First-principles data

formula  space group  case  theory  remark  activation energy for Zr-vacancy-mediated diffusion at equilibrium under Zr-rich conditions, referenced to the most stable site [eV]  equilibrium activation energy Q for diffusion via Zr vacancies in the B-rich limit, measured from its lowest-energy site [eV]
ZrB2  P6/mmm  dissolved Pd, rich limits set by the pure elements or spontaneous vacancies, ignoring other compounds  r2SCAN meta-GGA  this method missed its lab check; may not be converged with the cell's size; this route is in doubt  12.20  6.21